formula, symmetry, system, theory, remark, result
ReTe2, No. 194, -, PW91, -, density of states within about 0.2 eV of the Fermi level 0.846 states/eV per atom
Fe2Co4InAl, No. 166, biaxially strained by +2.4% in the (0001) plane, DFT-LDA, doubtful, density of states within about 0.2 eV of the Fermi level 0.364 states/eV per atom; spin polarisation near the Fermi level 14.67 %
NbCrAlC, No. 187, "+2.4% (11-20) biaxial strain, out-of-plane dimension fixed", MS2, -, density of states within about 0.2 eV of the Fermi level 0.613 states/eV per atom
Pt3Cd3In2, No. 25, "ε = -1.5% along [010], all other strain components zero", GGA-PBE, -, "density of states within about 0.2 eV of the Fermi level 0.415 states/eV per atom; energy relative to the unstrained cell 1.761 meV/atom; uniaxial stress, positive in tension -1.662 GPa"
C15 ScIr2, No. 227, -, GGA-PBEsol, -, density of states within about 0.2 eV of the Fermi level 0.644 states/eV per atom
Sn2Pb5Si, No. 160, -, GGA-PBE, -, density of states within about 0.2 eV of the Fermi level 0.269 states/eV per atom
CaCu5-type ThIr5, -, -, GGA-PBEsol, -, density of states within about 0.2 eV of the Fermi level 1.099 states/eV per atom
SnWSeTe3, No. 156, at a pressure of 3 GPa, DFT-LDA, -, density of states within about 0.2 eV of the Fermi level 0.398 states/eV per atom